Calculated properties

Task: estimate the TPSS result for TaPt2 in Immm (remark: doubtful: it includes the strain energy of another functional's geometry).
Answer: formation energy -0.74 eV/atom